Calculated properties

At the r2SCAN+rVV10 level, GaN(10-10), with one NH2 on each top Ga and one H on each top N, after replacing 6.1 NH2 per nm² by F (0.99 nm² cell) shows a ⟨q<sub>Bader</sub>⟩, added F, CN_Ga = 1 of -0.75 e and a mean F-Ga bond length for added fluorine bonded to 1 Ga of 1.767 Å.
At the r2SCAN+rVV10 level, initially bare Rh(111), after adsorbing 5.4 Cl per nm² (0.75 nm² cell) (remark: r2SCAN+rVV10's magnetism here may be an artefact) shows an average Bader charge of added Cl at an fcc hollow site, bonded to 3 Rh of -0.41 e and an average d(Cl–Rh) (added Cl at fcc site, bound to 3 Rh) of 2.444 Å.
At the r2SCAN+rVV10 level, the clean (110) surface of rutile-phase SnO<sub>2</sub> following HF adsorption to a coverage of 0.8 molecules/nm² (simulation cell with a 1.29 nm² cross-section parallel to the surface) (remark: sensitive to the slab's thickness) shows a ⟨q<sub>Bader</sub>⟩, added H, CN_O = 1 of 0.64 e and a mean H-O bond length for added hydrogen bonded to 1 O of 0.979 Å.
According to r2SCAN+rVV10, initially unpassivated HfN(100) with fluorine adsorbed to an areal density of 29.4 atoms/nm² (simulation cell with a 0.81 nm² cross-section parallel to the surface) (remark: a rebuilt layer, which a real surface needn't reach; the slab may be too thin) has a ⟨q<sub>Bader</sub>⟩, added F, CN_Hf = 2 of -0.75 e and a mean F-Hf bond length for added fluorine bonded to 2 Hf of 2.103 Å.
At the r2SCAN+rVV10 level, a restructured amorphous Si<sub>3</sub>N<sub>4</sub> surface with F and NH, at a HF coverage of 1.7 nm⁻² (simulation cell with a 1.16 nm² cross-section parallel to the surface) (remark: a rebuilt layer, which a real surface needn't reach; one patch of a glass that a learned potential made) shows a ⟨q<sub>Bader</sub>⟩, added H, CN_N = 1 of 0.41 e and a mean H-N bond length for added hydrogen bonded to 1 N of 1.010 Å.
At the r2SCAN+rVV10 level, initially unpassivated GaAs(110) with fluorine adsorbed to an areal density of 8.9 atoms/nm² (simulation cell with a 1.35 nm² cross-section parallel to the surface) (remark: a rebuilt layer, which a real surface needn't reach) shows a mean QTAIM charge of added fluorine bonded to 2 neighbouring Ga, with at least one such neighbour more than 0.6 Å above it of -0.78 e and a ⟨d(F–Ga)⟩ for added F with 2-fold Ga coordination and at least one bonded Ga more than 0.6 Å above it of 1.924 Å.
According to r2SCAN+rVV10, initially clean monoclinic WO<sub>3</sub>(001) with 0.9 HCl per nm² adsorbed (simulation cell with a 1.08 nm² cross-section parallel to the surface) has a ⟨q<sub>Bader</sub>⟩, added H, CN_O = 1 of 0.63 e and a mean H-O bond length for added hydrogen bonded to 1 O of 1.022 Å.
According to r2SCAN+rVV10, initially bare Si(111), with adatoms and rest atoms (2×2), after adsorbing 15.6 Br per nm² (1.53 nm² cell) (remark: a rebuilt layer, which a real surface needn't reach) has a ⟨q<sub>Bader</sub>⟩, added Br, CN_Si = 1 of -0.67 e and a mean Br-Si bond length for added bromine bonded to 1 Si of 2.235 Å.
According to r2SCAN+rVV10, hydroxylated α-Al2O3(1-102), with 4.1 terminal OH and 4.1 bridging OH per nm², after replacing 5.8 OH per nm² by F (simulation cell with a 1.22 nm² cross-section parallel to the surface) (remark: a rebuilt layer, which a real surface needn't reach; the starting surface has a lower form) has a ⟨q<sub>Bader</sub>⟩, added F, CN_Al = 2 of -0.90 e and a mean F-Al bond length for added fluorine bonded to 2 Al of 1.833 Å.
According to r2SCAN+rVV10, H-terminated diamond(100)-(2×1), one H per dimer atom, at an adsorbed HF density of 4.0 per nm² (simulation cell with a 1.01 nm² cross-section parallel to the surface) (remark: a rebuilt layer, which a real surface needn't reach) has a ⟨q<sub>Bader</sub>⟩, added F, CN_H = 1 of -0.77 e and a mean F-H bond length for added fluorine bonded to 1 H of 0.951 Å.
At the r2SCAN+rVV10 level, initially bare ZrN(100), after adsorbing 7.2 O per nm² (0.84 nm² cell) (remark: a rebuilt layer, which a real surface needn't reach; the slab may be too thin) shows a ⟨q<sub>Bader</sub>⟩, added O, CN_Zr = 3 of -1.32 e and a mean O-Zr bond length for added oxygen bonded to 3 Zr of 2.156 Å.
At the r2SCAN+rVV10 level, HCl-covered Cu<sub>2</sub>O(111) (7.3 HCl/nm², initially bare) (simulation cell with a 1.24 nm² cross-section parallel to the surface) (remark: a rebuilt layer, which a real surface needn't reach) shows a ⟨q<sub>Bader</sub>⟩, added H, CN_O = 1 of 0.63 e and a mean H-O bond length for added hydrogen bonded to 1 O of 0.977 Å.
At the r2SCAN+rVV10 level, HF-adsorbed anatase TiO<sub>2</sub>(001) (3.1 HF/nm², initially bare) (simulation cell with a 1.28 nm² cross-section parallel to the surface) (remark: a rebuilt layer, which a real surface needn't reach; the starting surface has a lower form) shows a ⟨q<sub>Bader</sub>⟩, added F, CN_Ti = 1 of -0.67 e and a mean F-Ti bond length for added fluorine bonded to 1 Ti of 1.811 Å.
According to r2SCAN+rVV10, initially unpassivated InP(110) with nitrogen adsorbed to an areal density of 4.1 atoms/nm² (simulation cell with a 1.47 nm² cross-section parallel to the surface) (remark: a rebuilt layer, which a real surface needn't reach) has a mean QTAIM charge of added nitrogen bonded to 2 neighbouring P, with at least one such neighbour more than 0.6 Å above it of -2.08 e and a ⟨d(N–P)⟩ for added N with 2-fold P coordination and at least one bonded P more than 0.6 Å above it of 1.642 Å.
According to r2SCAN+rVV10, a reconstructed α-cristobalite SiO<sub>2</sub>(101) with NH<sub>2</sub>, after adsorbing 1.2 HF per nm² (simulation cell with a 1.63 nm² cross-section parallel to the surface) (remark: the surface is metastable, as it has a lower form) has a ⟨q<sub>Bader</sub>⟩, added F, CN_Si = 1 of -0.87 e and a mean F-Si bond length for added fluorine bonded to 1 Si of 1.586 Å.
According to r2SCAN+rVV10, restructured hydroxylated hexagonal La<sub>2</sub>O<sub>3</sub>(0001) carrying OH, following ligand exchange of 7.5 OH nm⁻² for Br (simulation cell with a 1.20 nm² cross-section parallel to the surface) (remark: a rebuilt layer, which a real surface needn't reach) has a mean QTAIM charge of added bromine bonded to 4 neighbouring La, with at least one such neighbour more than 0.6 Å above it of -0.77 e and a ⟨d(Br–La)⟩ for added Br with 4-fold La coordination and at least one bonded La more than 0.6 Å above it of 3.295 Å.
At the r2SCAN+rVV10 level, H-saturated 4H-SiC(000-1) (one H on each topmost C) after 6.1 HCl/nm² of adsorption (simulation cell with a 0.98 nm² cross-section parallel to the surface) (remark: a rebuilt layer, which a real surface needn't reach; on the hexagonally stacked one of this polytype's two terraces) shows a ⟨q<sub>Bader</sub>⟩, added Cl, CN_Si = 1 of -0.77 e and a mean Cl-Si bond length for added chlorine bonded to 1 Si of 2.050 Å.